With PBEsol ΔSCF on r2SCAN+rVV10 geometries, we obtain for an N atom (bonded to 2 C and Hf, and to Si of the surface; one of 3 alike) of intact adsorbed Hf(NMe2)4 on clean hexagonal 4H-SiC(11-20) (at a coverage of 0.93/nm²) (remark: not checked against measurements; partly dissociated, with a bond stretched by over 18%) a N 1s core-electron binding energy shift (ΔCEBE) relative to N coordinated by 2 C and one Hf in the free TDMAH molecule of 2.00 eV.
Calculations on an ordered monolayer of the thiol C6H6S (R-SH → RS* + ½ H2, R = phenyl) on bare Rh(111) substrate with rev-vdW-DF2 (remark: not checked against measurements; a small difference, which magnifies errors; at one density or more, a ring has leant over, and binds through its carbons) yield a grafting energy per additional molecule between grafting densities of 3.22 and 4.02 nm⁻² (negative = favourable) of -1.5 eV and a grafting energy per additional molecule between grafting densities of 4.02 and 4.60 nm⁻² (negative = favourable) of -1.2 eV.
Calculations on Cd on Hf's site in HfN [Fm-3m] (rich limits set by the pure elements or spontaneous vacancies, ignoring other compounds) with PBEsol on r2SCAN geometries (remark: not checked against measurements) yield a solution energy of Cd under Hf-rich conditions, relative to bulk Cd of 4.40 eV and a solution energy of Cd under N-rich conditions, relative to bulk Cd of 2.51 eV.
Calculations on subsurface interstitial S under the Ti(0001) surface (1.9 S atoms/nm², most stable site 2.15 to 4.3 Å deep) with rev-vdW-DF2 (remark: magnetic, but relaxed without spin) yield a Δr_max (host atoms) of 0.43 Å and an elastic strain energy stored in the host lattice of 1.00 eV.
Calculations on the gas-phase insertion Sn(CH3)4 + SiHCl → Sn(SiHClCH3)(CH3)3 with ωB97X-D3(BJ) yield a Sn–C distance in the product (broken bond) of 3.70 Å, a residual Sn···C Mayer bond order in the product after cleavage of that bond of 0.00, a new Sn–Si bond length in the product of 2.53 Å, a Mayer bond order between the newly bonded Sn and Si atoms in the product of 0.86, a new Si–C bond length in the product of 1.87 Å and a Mayer bond order between the newly bonded Si and C atoms in the product of 1.13.
With DD-PBE0 on HSE06 geometries, we obtain for the Cu-Ga pair (Cu(i)–Ga(Si)) in alpha-quartz silica [P3221] (charge +1, spin 1/2, about C1 symmetry, nucleus: O with 2 Si at 1.63 to 1.64 Å, 2.67 Å from the atom with the most spin) a ¹⁷O A_iso of -7.91 MHz, an anisotropic ¹⁷O hyperfine coupling constant b (A∥ = a + 2b) of -1.77 MHz, a ¹⁷O CQ of -5.09 MHz and a spin density integrated over the atom's Voronoi cell of 0.008 electrons.
With harmonic transition-state theory on optB88-vdW//rev-vdW-DF2, we obtain for N2H4* → 2 NH2* on acac-precovered Ir(111) (3.1 acac/nm²) (1.61 nm² cell, acac: acetylacetonate) (remark: the same calculation in rev-vdW-DF2 missed its lab check on clean surfaces' barriers; the layer has a lower arrangement that the search missed; the search may have missed a lower arrangement of the layer; any barrier to entering the layer is left out) a log₁₀ of the reaction probability per gas-surface collision at 300 °C, without blocking by the layer of 0.0.
With r2SCAN+rVV10, we obtain for the antipolar Pbca phase of ZrO2 with In substituted on 6.25% of the cation sites and 1.56% of the O sites vacant for charge compensation (in-plane cell vectors of the polar phase's (111) plane scaled by -2% biaxial strain, own orientation of lowest energy, one special quasi-random Zr30In2O63 cell) a cell volume per cation of 33.13 Å^3 and a σin-plane, mean (+ tensile, − compressive) of -7.2 GPa.